Simulation summary

r2SCAN+rVV10 with HSE06 band edges gives a film of trigonal lanthanum oxysulfide (0001) on trigonal Ge₂As₂Te₅ (0001), lattice match 2 a valence band offset (La₂O₂S relative to Ge₂As₂Te₅) of -1.02 eV and a conduction band offset (La₂O₂S relative to Ge₂As₂Te₅) of 2.61 eV.